r2SCAN+rVV10 predicts that the reaction Ru(PhEt)(Et-chd) → Ru(PhEt)* + Et-chd (Ru(PhEt)(Et-chd) = (1-ethyl-1,4-cyclohexadiene)(ethylbenzene)ruthenium) on model native oxide of Mo: a-MoO3, 4.1 OH nm⁻² (1.46 nm² supercell) (remark: not checked against measurements; one patch of a glass that a learned potential made) has a ΔE, separated reactants → separated products of -1.18 eV.
r2SCAN+rVV10 predicts that the reaction MoO2Cl2 → MoO2Cl(H)* + Cl* (addition of the surface's O-H to its oxo ligand, with what it took from the surface in brackets, in which further bonds part too) on aminated monoclinic HfO2(001), with 3.8 bridging NH2 and 3.8 bridging OH per nm² (1.06 nm² cell) (remark: not checked against measurements; other bonds change too; the slab has a lower form) has an energy of the adsorbed products relative to the separated reactants of -1.78 eV.
r2SCAN+rVV10 predicts that bis(cyclopentadienyl)dimethylhafnium adsorbed on a full inhibitor layer of 3-hexyne (bound by hexyne → C6H9* + ½ H2; 3.2 per nm²), less one molecule per cell, on clean (0001) facet of Ru (1.57 nm² supercell) has a shortest distance from the molecule's Hf to an inhibitor's H of 3.41 Å, a Δz of the precursor's Hf from the undisturbed layer's top heavy atom, positive above it of 3.2 Å and a Q_Bader(adsorbate) of 0.00 e.
rev-vdW-DF2//r2SCAN+rVV10 predicts that the reaction HfCl4 → HfCl3* + Cl* at a full inhibitor layer of (dimethylamino)trimethylsilane (bound by SiMe3(NMe2) + H* → SiC3H9* + C2H7N; 2.8 per nm²) on w-CoO(0001) with a bridging OH density of 5.7 × 10¹⁴ cm⁻² (Co native oxide model) (1.40 nm² supercell) (remark: not checked against measurements; this method nearly closes the oxide's gap) has an ETS relative to the separated reactants of 1.34 eV, an activation energy Ea referenced to the adsorbed state of 1.63 eV and a ΔETS, inhibited minus uninhibited surface, each at its best site of 3.68 eV.
transition-state theory on HSE06-D3(BJ)//r2SCAN+rVV10 predicts that the reaction O-H* + Ru(EtCp)2 → O-Ru(EtCp)* + EtCpH (Ru(EtCp)2 = bis(ethylcyclopentadienyl)ruthenium) on hydroxylated rutile SnO2(110), with 4.7 terminal OH and 4.7 bridging OH per nm² (1.29 nm² cell, gas at 10 Pa) (remark: r2SCAN+rVV10 missed its lab check on sticking probabilities; an electron probably moves on adsorption; its electronic state is in doubt; sensitive to the slab's thickness) has a log10 of the net rate per site in s⁻¹ at 150 °C, ignoring competing reactions of -18.2, a log10 of the net rate per site in s⁻¹ at 250 °C, ignoring competing reactions of -14.7, a log10 of the net rate per site in s⁻¹ at 350 °C, ignoring competing reactions of -12.3 and a log10 of the net rate per site in s⁻¹ at 450 °C, ignoring competing reactions of -10.6.
optB88-vdW//r2SCAN+rVV10 predicts that tricarbonyl(trimethylenemethane)ruthenium adsorbed on a full inhibitor layer of octylphosphonic acid (bound by OctPO3H2 → PC8H18O3* + ½ H2; 5.4 per nm²) on clean (111) facet of Cu (1.48 nm² supercell) (remark: not checked against measurements) has a molecular adsorption energy (negative if bound) of -0.44 eV.
transition-state theory on optB88-vdW//r2SCAN+rVV10 gives methoxo(methyl)bis(methylcyclopentadienyl)hafnium adsorbed on (101)-oriented α-cristobalite SiO2 capped with 4.9 NH2 per nm² of surface (A = 1.63 nm², P = 10 Pa) (remark: not checked against measurements; the slab has a lower form; the surface is metastable, as it has a lower form) a common logarithm of the fraction of sites occupied by the intact molecule at equilibrium at 250 °C, disregarding reactions of -4.5.
r2SCAN+rVV10 gives the reaction MoO2Cl2 → MoO2Cl* + Cl* at a full inhibitor layer of methanethiol (bound by MeSH → CH3S* + ½ H2; 6.2 per nm²) on bare TiN(100) (1.78 nm² cell) (remark: other bonds change too) a transition-state Bader charge of the reacting Ti atom of 1.91 e, a transition-state Bader charge of the reacting Mo atom of 2.30 e and a transition-state Bader charge of the reacting Cl atom of -0.68 e.
transition-state theory on optB88-vdW//r2SCAN+rVV10 predicts that the reaction Ru(EtCp)2 → C14H17Ru* + H* (by C-H scission; Ru(EtCp)2 = bis(ethylcyclopentadienyl)ruthenium) at a full inhibitor layer of butanethiol (bound by BuSH → C4H9S* + H*; 2.5 per nm²) on bare TiC(100) (1.21 nm² cell, gas at 10 Pa) (remark: not checked against measurements; an unconfirmed saddle; with estimated vibrations) has an Arrhenius parameter Ea for the rate constant from the adsorbed state at 250 °C of 2.38 eV, a log k (base 10, k in s⁻¹) for the surface reaction from the adsorbed state at 250 °C of -9.9, a log10 kr (reverse reaction, kr in s⁻¹) at 250 °C of 5.9 and a log10 of the site-normalised forward rate (s⁻¹) at 250 °C, reverse step neglected of -12.7.
transition-state theory on r2SCAN+rVV10 gives HfCl4 adsorbed on a full inhibitor layer of (3-aminopropyl)triethoxysilane (bound by APTES → SiC7H18NO2* + C2H5O*; 1.3 per nm²) on clean (110) facet of W (A = 1.48 nm², P = 10 Pa) (remark: not checked against measurements; the adsorbed precursor has a lower state, perhaps behind a barrier; the reference layer relaxed to a lower form; with estimated vibrations) a common logarithm of the fraction of sites occupied by the intact molecule at equilibrium at 250 °C, disregarding reactions of -8.7.
transition-state theory on ωB97M-V//r2SCAN+rVV10 gives GaCl3 adsorbed on a full inhibitor layer of (dimethylamino)trimethylsilane (bound by SiMe3(NMe2) + H* → SiC3H9* + C2H7N; 2.7 per nm²), less one molecule per cell, on amorphous Al2O3 with 7.2×10¹⁴ OH/cm² (1.11 nm² supercell) (remark: not checked against measurements; one patch of a glass that a learned potential made; the slab has a lower form; with estimated vibrations) a 150 °C rate constant for desorption as the intact molecule, as log10(k/s⁻¹) of -7.6, a 250 °C rate constant for desorption as the intact molecule, as log10(k/s⁻¹) of -2.7 and a 350 °C rate constant for desorption as the intact molecule, as log10(k/s⁻¹) of 0.7.
optB88-vdW//r2SCAN+rVV10 predicts that the reaction Si-H* + MoOCl4 → Si-MoOCl3* + HCl on Si(100)-(2×1), with one NH2 and one H on each dimer, and every NH2 on the same side of the row (1.18 nm² cell) (remark: not checked against measurements) has an energy of the adsorbed products relative to the separated reactants of -0.73 eV, a ΔE, separated reactants → separated products of -0.60 eV and a product desorption energy of 0.13 eV.
transition-state theory on ωB97M-V//r2SCAN+rVV10 predicts that the reaction Ru(PhEt)(Et-chd·H)* + H2 → Ru(Et-chd·H)(H2)* + PhEt (with further changes of bonds, with the co-reactant's H-H bond parted) on hydroxylated monoclinic ZrO2(-111), with 4.5 bridging OH per nm², carrying the product of O-H* + Ru(PhEt)(Et-chd) → O-Ru(PhEt)(Et-chd·H)* (A = 1.33 nm², P = 10 Pa) (remark: not checked against measurements; a lower path may exist; an unconfirmed saddle; other bonds change too; the saddle may be that of another motion; with estimated vibrations) has a log10 of the net rate per site in s⁻¹ at 150 °C, ignoring competing reactions of -11.9, a log10 of the net rate per site in s⁻¹ at 250 °C, ignoring competing reactions of -9.1, a log10 of the net rate per site in s⁻¹ at 350 °C, ignoring competing reactions of -7.3 and a log10 of the net rate per site in s⁻¹ at 450 °C, ignoring competing reactions of -5.9.
transition-state theory on r2SCAN+rVV10 predicts that the reaction [C5H4N]* + MoF6 → F* + [C5H4N]MoF5* at a full inhibitor layer of pyridine (bound by pyridine → C5H4N* + ½ H2; 4.6 per nm²) on bare Mo(110) (1.54 nm² cell, gas at 10 Pa) (remark: not checked against measurements; each molecule is taken to wait as the bound ion; from a constrained structure, not a true saddle; the adsorbed precursor is ionized, so this holds only at about one per cell; the product can fall back, so it assumes a further step that takes 1 s; with estimated vibrations) has a log10 of the net rate per site in s⁻¹ at 250 °C, ignoring competing reactions of -6.9, a log10 of the net rate per site in s⁻¹ at 400 °C, ignoring competing reactions of -5.6 and a log10 of the net rate per site in s⁻¹ at 550 °C, ignoring competing reactions of -4.7.
transition-state theory on r2SCAN+rVV10 gives the reaction Ru(chd)(CO)3 → C9H7O3Ru* + H* (by C-H scission; Ru(chd)(CO)3 = tricarbonyl(1,3-cyclohexadiene)ruthenium) on disordered RuO2 layer on Ru(0001), with 3.8 OH per nm² (a model of ruthenium's native oxide) (1.57 nm² cell, gas at 10 Pa) (remark: this method missed its lab check on sticking probabilities; a lower, reacted state exists; one patch of a glass that a learned potential made; with estimated vibrations) a log10 of the pre-exponential factor for the reaction from the adsorbed state in s⁻¹ at 250 °C of 11.7 and a log k (base 10, k in s⁻¹) for the surface reaction from the adsorbed state at 250 °C of 1.4.
optB88-vdW//r2SCAN+rVV10 predicts that the reaction CoCp(CO)2 → Co(CO)2* + C5H5* (CoCp(CO)2 = dicarbonyl(cyclopentadienyl)cobalt) at a full inhibitor layer of (dimethylamino)trimethylsilane (bound by SiMe3(NMe2) → SiC5H14N* + ½ H2; 2.0 per nm²) on clean (0001) facet of Co (1.47 nm² supercell) (remark: not checked against measurements; other bonds change too; the inhibitors move aside, over an unknown barrier) has an energy of the adsorbed products relative to the separated reactants of -1.01 eV.